When an O atom (of a hydroxyl; neighbours Zn at 2.05 Å (which has 4 O), In at 2.12 Å (5 O); H at 0.967 Å; 0.97 Å from the defect) at interstitial H (charge +1; as a hydroxyl; nearest metals In at 2.5 Å, Zn at 2.6 Å, Zn at 2.8 Å, Ga at 2.9 Å and Zn at 3.2 Å) in amorphous InGaZnO4 of low density (5.53 g/cm³) is calculated with HSE06 on r²SCAN geometries (remark: such values missed their lab check; a learned potential made the glass), the ¹⁷O quadrupolar coupling constant C_Q is -6.33 MHz and the asymmetry parameter of the nuclear quadrupole interaction is 0.56.
When an O atom (bonded to 3 In and 1 Zn; 3.10 Å from the defect) at an O vacancy (charge +2; the missing O was bonded to 2 Ga and 1 Zn; nearest metals Zn at 2.1 Å, Ga at 2.3 Å, Ga at 2.8 Å, Zn at 3.1 Å and In at 3.1 Å) in amorphous phase of In-Ga-Zn-O with 2:1:2 cation stoichiometry is calculated with HSE06 on r²SCAN geometries (remark: such values missed their lab check; a learned potential made the glass), the ¹⁷O quadrupolar coupling constant C_Q is 3.24 MHz.
When an O atom (of a hydroxyl; neighbours Zn at 1.96 Å (which has 4 O), Zn at 2.03 Å (4 O), In at 2.46 Å (4 O); H at 0.976 Å; 0.98 Å from the defect) at interstitial H (charge -1; as a hydroxyl; nearest metals Zn at 2.3 Å, Zn at 2.4 Å, Zn at 2.4 Å, Zn at 2.5 Å and In at 2.8 Å) in amorphous ternary oxide containing indium and zinc in a mole ratio of 1 to 5 is calculated with LAK on r²SCAN geometries (remark: such values missed their lab check; a learned potential made the glass; it may ionize in a larger cell; metals trap two of the electrons, and in HSE06 such forms are almost never as stable as charge +1), the ¹⁷O quadrupolar coupling constant C_Q is -5.85 MHz and the asymmetry parameter of the nuclear quadrupole interaction is 0.67.
We ran LAK on r²SCAN geometries on an O atom (bonded to 3 In and 1 Zn; 2.90 Å from the defect) at interstitial H (charge +1; as a hydroxyl; nearest metals Zn at 2.2 Å, In at 2.6 Å, In at 2.7 Å, In at 2.8 Å and In at 2.9 Å) in amorphous In-Ga-Zn oxide (In:Ga:Zn = 10:1:1) (remark: such values missed their lab check; a learned potential made the glass; the sign means little, as η is near 1) and found that its ¹⁷O quadrupolar coupling constant C_Q is -0.79 MHz.
We ran HSE06 on r²SCAN geometries on an O atom (bonded to 3 In and 1 Zn at 2.05 to 2.45 Å) in amorphous In-Ga-Zn oxide (In:Ga:Zn = 3:1:2) (defect-free, quenched sample 2) (remark: such values missed their lab check; a learned potential made the glass) and found that its ¹⁷O quadrupolar coupling constant C_Q is -2.66 MHz.
When an O atom (bonded to 2 In and 2 Zn; 2.87 Å from the defect) at interstitial H (charge -1; as H on metal; nearest metals Zn at 1.6 Å, Zn at 1.8 Å, Zn at 2.3 Å, Zn at 3.1 Å and In at 3.3 Å) in amorphous ternary oxide containing indium and zinc in a mole ratio of 1 to 2 is calculated with LAK on r²SCAN geometries (remark: such values missed their lab check; a learned potential made the glass; usually not the lowest form at this charge; includes a lasting rearrangement of the glass), the ¹⁷O quadrupolar coupling constant C_Q is 3.66 MHz.
When an O atom (bonded to 1 In, 1 Ga and 2 Zn; 3.67 Å from the defect) at interstitial H (charge -1; as a hydroxyl; nearest metals In at 2.6 Å, In at 2.6 Å, Zn at 2.7 Å, In at 2.8 Å and In at 2.8 Å) in amorphous In-Ga-Zn oxide (In:Ga:Zn = 4:1:1) is calculated with HSE06 on r²SCAN geometries (remark: such values missed their lab check; a learned potential made the glass; metals trap two of the electrons, and in HSE06 such forms are almost never as stable as charge +1), the ¹⁷O quadrupolar coupling constant C_Q is -3.20 MHz.
We ran HSE06 on r²SCAN geometries on an O atom (bonded to 3 In; 3.36 Å from the defect) at interstitial H (charge +1; as a hydroxyl; nearest metals In at 2.3 Å, In at 2.6 Å, In at 2.7 Å, In at 2.7 Å and Ga at 3.0 Å) in amorphous phase of In-Ga-Zn-O with 2:2:1 cation stoichiometry (remark: such values missed their lab check; a learned potential made the glass; includes a lasting rearrangement of the glass) and found that its ¹⁷O quadrupolar coupling constant C_Q is 4.00 MHz.
When an O atom (neighbours Zn at 1.97 Å (which has 4 O), Zn at 2.01 Å (3 O), Zn at 2.03 Å (4 O), In at 2.17 Å (6 O); 3.1 Å from the defect) at an O vacancy (charge 0; the missing O was bonded to 1 Ga and 2 Zn; nearest metals Ga at 1.5 Å, Zn at 1.6 Å, Zn at 2.0 Å, Zn at 3.5 Å and Zn at 3.6 Å) in amorphous phase of In-Ga-Zn-O with 1:1:2 cation stoichiometry is calculated with LAK on r²SCAN geometries (remark: such values missed their lab check; a learned potential made the glass), the ¹⁷O quadrupolar coupling constant C_Q is 1.65 MHz and the asymmetry parameter of the nuclear quadrupole interaction is 0.82.
When an O atom (bonded to 4 Zn; 2.64 Å from the defect) at an O vacancy holding one H (charge +1; as H on metal; the missing O was bonded to 4 Zn; nearest metals Zn at 1.7 Å, Zn at 2.1 Å, Zn at 2.8 Å, Zn at 3.2 Å and Zn at 3.6 Å) in amorphous ternary oxide containing gallium and zinc in a mole ratio of 1 to 5 is calculated with HSE06 on r²SCAN geometries (remark: such values missed their lab check; a learned potential made the glass; includes a lasting rearrangement of the glass), the ¹⁷O quadrupolar coupling constant C_Q is 1.79 MHz.
We ran r2SCAN on an O atom (bonded to 1 In and 2 Ga; 3.83 Å from the defect) at interstitial H (charge -1; as a hydroxyl; nearest metals Ga at 2.5 Å, In at 2.6 Å, Ga at 2.6 Å, In at 2.8 Å and Ga at 2.9 Å) in amorphous ternary oxide containing indium and gallium in a mole ratio of 1 to 2 (remark: such values missed their lab check; a learned potential made the glass; metals trap two of the electrons, and in HSE06 such forms are almost never as stable as charge +1; includes a lasting rearrangement of the glass) and found that its ¹⁷O quadrupolar coupling constant C_Q is 5.71 MHz and its asymmetry parameter of the nuclear quadrupole interaction is 0.43.
When an O atom (bonded to 3 Ga; 2.75 Å from the defect) at an O vacancy holding two H (charge +2; as one H on metal and a hydroxyl; the missing O was bonded to 2 Ga and 1 Zn; nearest metals Ga at 1.7 Å, Zn at 1.9 Å, Ga at 2.5 Å, Ga at 3.1 Å and In at 3.5 Å) in amorphous In-Ga-Zn oxide (In:Ga:Zn = 1:3:2) is calculated with r2SCAN (remark: such values missed their lab check; a learned potential made the glass), the ¹⁷O quadrupolar coupling constant C_Q is 5.55 MHz and the asymmetry parameter of the nuclear quadrupole interaction is 0.14.
We ran LAK on r²SCAN geometries on an O atom (bonded to 4 In; 3.25 Å from the defect) at an O vacancy (charge 0; the missing O was bonded to 4 In; nearest metals In at 1.8 Å, In at 2.0 Å, In at 2.8 Å, In at 2.8 Å and In at 3.7 Å) in amorphous ternary oxide containing indium and zinc in a mole ratio of 5 to 1 (remark: such values missed their lab check; a learned potential made the glass; the structure isn't a minimum in HSE06; it may ionize in a larger cell; includes a lasting rearrangement of the glass) and found that its ¹⁷O quadrupolar coupling constant C_Q is 1.64 MHz.
We ran HSE06 on r²SCAN geometries on an O atom (bonded to 1 In and 3 Zn; 3.48 Å from the defect) at an O vacancy holding one H (charge -1; as H on metal; the missing O was bonded to 1 In and 3 Zn; nearest metals Zn at 1.5 Å, Zn at 1.7 Å, Zn at 1.8 Å, Zn at 2.6 Å and Zn at 2.9 Å) in amorphous ternary oxide containing indium and zinc in a mole ratio of 1 to 3 (remark: such values missed their lab check; a learned potential made the glass; metals trap two of the electrons, and in HSE06 such forms are almost never as stable as charge +1; the sign means little, as η is near 1) and found that its ¹⁷O quadrupolar coupling constant C_Q is 2.23 MHz.
We ran r²SCAN with semicore states on an O atom (bonded to 4 Zn at 1.94 to 2.02 Å) in amorphous In-Ga-Zn oxide (In:Ga:Zn = 1:1:4) (defect-free, quenched sample 2) (remark: such values missed their lab check; a learned potential made the glass) and found that its ¹⁷O quadrupolar coupling constant C_Q is 2.66 MHz.
We ran LAK on r²SCAN geometries on an O atom (bonded to 3 In; to 4 In without the defect; 3.86 Å from the defect) at interstitial H (charge -1; as a hydroxyl; nearest metals In at 2.6 Å, In at 2.7 Å, In at 2.8 Å, In at 2.8 Å and In at 3.1 Å) in In2O3 in the amorphous phase (remark: such values missed their lab check; a learned potential made the glass; it may ionize in a larger cell; metals trap two of the electrons, and in HSE06 such forms are almost never as stable as charge +1; includes a lasting rearrangement of the glass) and found that its ¹⁷O quadrupolar coupling constant C_Q is 4.59 MHz.
When an O atom (bonded to 1 Ga and 2 Zn at 1.81 to 1.97 Å) in amorphous ternary oxide containing gallium and zinc in a mole ratio of 1 to 2 (quenched sample no. 1, free of defects) is calculated with HSE06 on r²SCAN geometries (remark: such values missed their lab check; a learned potential made the glass; the sign means little, as η is near 1), the ¹⁷O quadrupolar coupling constant C_Q is 4.49 MHz.
When an O atom (bonded to 2 In, 1 Ga and 1 Zn at 1.85 to 2.20 Å) in amorphous phase of In-Ga-Zn-O with 2:3:1 cation stoichiometry (quenched sample no. 1, free of defects) is calculated with LAK on r²SCAN geometries (remark: such values missed their lab check; a learned potential made the glass), the ¹⁷O quadrupolar coupling constant C_Q is -2.71 MHz.
When an O atom (bonded to 1 In and 2 Zn; 3.63 Å from the defect) at an O vacancy (charge +2; the missing O was bonded to 1 In and 3 Zn; nearest metals Zn at 1.9 Å, In at 2.1 Å, Zn at 2.2 Å, Zn at 3.1 Å and Zn at 3.2 Å) in amorphous ternary oxide containing indium and zinc in a mole ratio of 1 to 1 is calculated with r2SCAN (remark: such values missed their lab check; a learned potential made the glass), the ¹⁷O quadrupolar coupling constant C_Q is 3.75 MHz and the asymmetry parameter of the nuclear quadrupole interaction is 0.22.
When an O atom (bonded to 1 In and 2 Ga; 2.64 Å from the defect) at an O vacancy holding two H (charge 0; as two H on metals; the missing O was bonded to 3 In and 1 Ga; nearest metals Ga at 1.9 Å, In at 2.2 Å, In at 2.3 Å, In at 2.5 Å and In at 3.4 Å) in amorphous ternary oxide containing indium and gallium in a mole ratio of 2 to 1 is calculated with HSE06 on r²SCAN geometries (remark: such values missed their lab check; a learned potential made the glass), the ¹⁷O quadrupolar coupling constant C_Q is 6.60 MHz.
We ran LAK on r²SCAN geometries on an O atom (bonded to 3 In and 1 Zn; to 2 In and 1 Zn without the defect; 2.52 Å from the defect) at an O vacancy holding one H (charge -1; as H on metal; the missing O was bonded to 3 In and 1 Zn; nearest metals In at 2.0 Å, In at 2.1 Å, Zn at 2.3 Å, In at 2.5 Å and Zn at 3.3 Å) in amorphous phase of In-Ga-Zn-O with 2:1:1 cation stoichiometry (remark: such values missed their lab check; a learned potential made the glass; it may ionize in a larger cell; metals trap two of the electrons, and in HSE06 such forms are almost never as stable as charge +1; includes a lasting rearrangement of the glass) and found that its ¹⁷O quadrupolar coupling constant C_Q is -2.00 MHz.
We ran r2SCAN on an O atom (bonded to 1 In, 1 Ga and 1 Zn; 2.89 Å from the defect) at an O vacancy holding one H (charge +1; as H on metal; the missing O was bonded to 2 In, 1 Ga and 1 Zn; nearest metals In at 2.1 Å, In at 2.3 Å, Ga at 2.3 Å, Zn at 3.0 Å and Zn at 3.4 Å) in amorphous In-Ga-Zn oxide (In:Ga:Zn = 2:1:3) (remark: such values missed their lab check; a learned potential made the glass) and found that its ¹⁷O quadrupolar coupling constant C_Q is 4.56 MHz and its asymmetry parameter of the nuclear quadrupole interaction is 0.17.
We ran LAK on r²SCAN geometries on an O atom (bonded to 3 Ga; 3.08 Å from the defect) at interstitial H (charge +1; as a hydroxyl; nearest metals Ga at 2.4 Å, Ga at 2.5 Å, Ga at 2.6 Å, Ga at 2.7 Å and Ga at 3.2 Å) in Ga2O3 in the amorphous phase (remark: such values missed their lab check; a learned potential made the glass) and found that its ¹⁷O quadrupolar coupling constant C_Q is 5.59 MHz.
When an O atom (bonded to 1 Ga and 3 Zn; 2.90 Å from the defect) at an O vacancy holding one H (charge +1; as H on metal; the missing O was bonded to 2 Ga and 2 Zn; nearest metals Ga at 1.8 Å, Zn at 2.0 Å, Ga at 2.5 Å, Zn at 2.7 Å and Zn at 2.9 Å) in amorphous ternary oxide containing gallium and zinc in a mole ratio of 1 to 1 is calculated with LAK on r²SCAN geometries (remark: such values missed their lab check; a learned potential made the glass), the ¹⁷O quadrupolar coupling constant C_Q is -2.16 MHz.